DFT results

According to r2SCAN+rVV10, HgN3 [P21/c] has an energy of formation of 0.5 eV/atom. When it is measured, the formation enthalpy is 594.1 kJ/mol for Hg2(N3)2 (298 K).

According to r2SCAN+rVV10, a neutral vacant selenium site in SbAsSe3 [#14] has a change of the net moment by a vacancy of 0.00 μB.

According to r2SCAN, a Li2BrCl(110) slab [#123] has an ionization energy of 7.2 eV.

According to r2SCAN, a MgSiTeO6(10-12) slab [#163] has a surface energy of 1.2 J/m2.

According to r2SCAN+rVV10, LiLa(CO3)2 [C2/c] has an energy of formation of -2.4 eV/atom.

According to r2SCAN+U, Cu32Hg15CrO64 [#82] has a density of 8.28 g/cm³, an energy above competing phases of 83 meV/atom and a states at Fermi level of 0.08 per eV per atom.

According to r2SCAN, V2Cu3Sb4 [P63/mmc] has a calculated band gap of 0.0 eV.

According to r2SCAN+U, Na32Mn7O28(CO4) [#1] has a density of 2.91 g/cm³ and an energy above competing phases of 40 meV/atom.